Calculations on Pt10InSn [C2/m] with DFT (r2SCAN) yield an average distance from In to its 12 nearest neighbors of 2.831 angstrom and an average distance from Sn to its 12 nearest neighbors of 2.826 angstrom.
Calculations on BePbN2 [I-42d] with mBJ+SOC yield an orientationally averaged effective hole mass (harmonic average) of 0.409 m_0.
Calculations on CdTl4P4S [R3m] (external pressure of 1.5 GPa) with DFT (r2SCAN) yield a lowest zone-center optical phonon frequency (negative if imaginary) of 24.70 cm-1.
With hybrid DFT (HSE06), we obtain for Cs2AgCl7 [I4/mmm] (+2.4% uniaxial strain parallel to [001]) a theoretical bandgap energy of 1.86 eV.
Calculations on WMoSi4C6 [P3m1] with MACE-MPA-0 (machine-learned potential) yield a stiffness matrix element C44 of 93.68 GPa, a Poisson's ratio νH in the Hill approximation of 0.251, a polycrystalline longitudinal sound velocity of 7.632 km/s, a shear sound speed (polycrystalline) of 4.404 km/s and a θD from elastic constants of 650.0 K.
Calculations on GdCuOSe [P4/nmm] (+2.25% uniaxial strain parallel to [100]) with DFT (r2SCAN) yield a magnetization M of 1.75 μB per atom.
With r2SCAN-L, we obtain for SrPtZnAl2 [I4mm] a volume of 20.3 A^3/atom.
Calculations on Na2LiP [P6_3/mmc] with DFT (r2SCAN) yield an E_form of -0.59 eV per atom.
Calculations on InGa4P2As3 [R3m] with hybrid DFT (HSE06) yield a theoretical bandgap energy of 1.41 eV.
With MACE-MPA-0 (machine-learned potential), we obtain for W3Cr5 [P4/mmm] (remark: without LO-TO splitting) an ω_max(Γ) of 301 cm-1.
Calculations on KSrBi [P4/nmm] with DFT-PBEsol yield a theoretical bandgap energy of 0.66 eV.
Calculations on Mg2ScWSO5 [P1] with DFT-PBEsol yield a polycrystalline longitudinal sound velocity of 6.405 km/s, a shear sound speed (polycrystalline) of 3.270 km/s and a θD from elastic constants of 473.3 K.